Simulation summary

Within GGA-PBEsol, Sr3GaNbO7 (I4mm) (+2% biaxial strain in the (001) plane) is found to have a strain energy of 7.923 meV/atom and a half-trace of the in-plane stress tensor (compression negative) of 4.800 GPa.

Within CHGNet 0.3.0+D3(BJ) (machine-learned potential), Zr2SnSiO8 (I-4m2) (+2% biaxial strain in the (001) plane, other dimensions held) is found to have a strain energy of 10.98 meV/atom and a half-trace of the in-plane stress tensor (compression negative) of 6.854 GPa.

Within SevenNet-0 (machine-learned potential), wurtzite GaSb (#186) (under uniaxial strain of -0.5% in the [112̄0] direction) is found to have a strain energy of 0.107 meV/atom and a tension-positive uniaxial stress of -0.226 GPa.

Mg₂CdZn₃Se₆ (#156) ((112̄0) in-plane biaxial strain of +1%, no out-of-plane cell relaxation) was studied in CHGNet 0.3.0+D3(BJ) (machine-learned potential), where its strain energy equals 1.839 meV/atom and its half-trace of the in-plane stress tensor (compression negative) equals 1.173 GPa.

Within PET-OMat-S (machine-learned potential), RuIrSi4 (P4/mmm) (+2% biaxial strain in the (110) plane) (remark: doubtful: it relaxed to a cell whose proportions differ from the given one's by over 8%) is found to have a strain energy of 6.978 meV/atom and a half-trace of the in-plane stress tensor (compression negative) of 3.684 GPa.

Within GGA-PBEsol, KYF4 (R-3m) (-3.6% uniaxial strain along [11-20]) is found to have a strain energy of 5.980 meV/atom and a tension-positive uniaxial stress of -3.149 GPa.

Sb₂Te₃ (#166) (+3% biaxial strain parallel to (0001)) was studied in PET-MAD-S 1.6+D3(BJ) (machine-learned potential), where its strain energy equals 9.842 meV/atom and its half-trace of the in-plane stress tensor (compression negative) equals 1.521 GPa.

Within r²SCAN, Ge8Se3Te5 (Cm) (+3% biaxial strain in the (001) plane, other dimensions held) is found to have a strain energy of 9.794 meV/atom and a half-trace of the in-plane stress tensor (compression negative) of 1.970 GPa.

MgS₂ (#166) (strained +4.5% in shear between [0001] and [11̄00]) was studied in GGA-PBEsol, where its strain energy equals 3.120 meV/atom and its shear stress component equals 1.096 GPa.

LiZnSb (#186) (under uniaxial strain of -1.2% in the [010] direction) was studied in PET-OMat-S (machine-learned potential), where its strain energy equals 0.571 meV/atom and its tension-positive uniaxial stress equals -0.724 GPa.

Co₄Cu (#8) (under uniaxial strain of -3% in the [100] direction) was studied in MEAM (force field), where its strain energy equals 7.673 meV/atom and its tension-positive uniaxial stress equals -7.334 GPa.

Within r²SCAN+D3(BJ), an atomically thin sheet of Zn₂PBr (uniaxial strain ε_xx = +1.5%, x ∥ shortest lattice vector) is found to have a strain energy of 1.324 meV/atom and a uniaxial membrane stress (negative in compression) of 0.842 N/m.

SrPbTi2O6 (I-42m) (+1% uniaxial strain along [001]) was studied in SevenNet-l3i5+D3(BJ) (machine-learned potential), where its strain energy equals 0.860 meV/atom and its tension-positive uniaxial stress equals 2.244 GPa.

Within MACE-MPA-0+D3(BJ) (machine-learned potential), an atomically thin sheet of GdYBr₆ (in-plane ε_xx = ε_yy = +1%) is found to have a strain energy of 0.593 meV/atom and a mean normal membrane stress (tension positive) of 0.167 N/m.

Within PET-OMat-S (machine-learned potential), ordered Cd₀.₅Zn₀.₅S (#8) (strained +5.4% in shear between [100] and [010]) is found to have a strain energy of 4.364 meV/atom and a shear stress component of 1.107 GPa.

Zn₂GaIn₃O₈ (#166) ((0001) in-plane biaxial strain of +2.4%, no out-of-plane cell relaxation) was studied in GGA-PBEsol, where its strain energy equals 13.64 meV/atom and its half-trace of the in-plane stress tensor (compression negative) equals 7.804 GPa.

Within PET-OMat-S+D3(BJ) (machine-learned potential), ZnCd3O4 (P-43m) (+1% biaxial strain in the (001) plane, other dimensions held) is found to have a strain energy of 2.063 meV/atom and a half-trace of the in-plane stress tensor (compression negative) of 2.101 GPa.

tetragonal BaTiO₃ (-0.75% biaxial strain parallel to (001)) was studied in rigid-ion Morse (force field) (remark: doubtful), where its strain energy equals 0.965 meV/atom and its half-trace of the in-plane stress tensor (compression negative) equals -1.625 GPa.

hexagonal LiIO₃ (-2% biaxial strain parallel to (0001)) was studied in PW91, where its strain energy equals 4.068 meV/atom and its half-trace of the in-plane stress tensor (compression negative) equals -2.625 GPa.

Within GFN1-xTB (tight binding), ordered PbSe₀.₈₇₅Te₀.₁₂₅ (#12) (-1% biaxial strain parallel to (100)) is found to have a strain energy of 1.303 meV/atom and a half-trace of the in-plane stress tensor (compression negative) of -0.823 GPa.

Within PET-MAD-S 1.6 (machine-learned potential), AlN (#194) (+1.5% strain along the [112̄0] axis, no transverse cell relaxation) is found to have a strain energy of 3.337 meV/atom and a tension-positive uniaxial stress of 8.230 GPa.

TaWCo₆ (#187) (+2% biaxial strain parallel to (101̄0)) was studied in EAM (force field), where its strain energy equals -0.538 meV/atom and its half-trace of the in-plane stress tensor (compression negative) equals 1.808 GPa.

MgZnAl4O8 (F-43m) (+2.25% biaxial strain in the (001) plane) was studied in SevenNet-l3i5 (machine-learned potential), where its strain energy equals 7.172 meV/atom and its half-trace of the in-plane stress tensor (compression negative) equals 5.126 GPa.

Within GGA-PBE, CdZnSSe (#156) (strained +2.25% in shear between [0001] and [112̄0]) is found to have a strain energy of 0.696 meV/atom and a shear stress component of 0.398 GPa.